Crystal	Case	Method	Remark	Bulk-based EA of the positively polarized surface [eV]	Bulk-based EA of the negatively polarized surface [eV]
a free-standing (111) film of 5 cation layers cut from cubic P-43m HfO2	at -3% biaxial strain, bare, held to its symmetry	r2SCAN+rVV10	not checked against measurements; keeps its phase only while its symmetry is held; the k-mesh can miss a band edge	2.45	3.04